According to PET-OMat-S (machine-learned potential), CoNiSi$_{2}$Ge$_{2}$ (space group P4/mmm) (superlattice with a 2 + 2 repeat) has an elastic constant C44 of 42.79 GPa.

At the SevenNet-0 (machine-learned potential) level, ordered Hg₀.₅Zn₀.₅Se₀.₂₅S₀.₂₅Te₀.₅ (space group P3m1, no. 156) (1/1 superlattice) shows an elastic constant C44 of 11.59 GPa.

At the PET-MAD-S 1.6 (machine-learned potential) level, InGaSbBi (space group R3m) (1 + 1 superlattice) shows an elastic constant C44 of 19.91 GPa and a highest zone-centre vibration of the computed cell of 187.3 cm⁻¹.

According to DFT (PBEsol), SnSi2 (space group I41/amd) (remark: doubtful) has an elastic constant C44 of 53.46 GPa, a Poisson's ratio (Hill average) of 0.256, a Vickers hardness (empirical estimate) of 6.192 GPa, a longitudinal speed of sound in a polycrystal of 5.613 km/s, a transverse speed of sound in a polycrystal of 3.215 km/s and an elastic Debye temperature of 366.6 K.

At the PET-OMAD-S (machine-learned potential) level, InGaPAs (space group P$\bar{4}$m2) (superlattice with a 2 + 2 repeat) shows an elastic constant C44 of 42.02 GPa, a Poisson's ratio (Hill average) of 0.282, a Vickers hardness (empirical estimate) of 4.926 GPa, a longitudinal speed of sound in a polycrystal of 4.628 km/s, a transverse speed of sound in a polycrystal of 2.548 km/s and an elastic Debye temperature of 293.1 K.

According to SevenNet-l3i5 (machine-learned potential), Mg$_{3}$O$_{2}$S (space group P$\bar{3}$m1) has an elastic constant C44 of 57.82 GPa.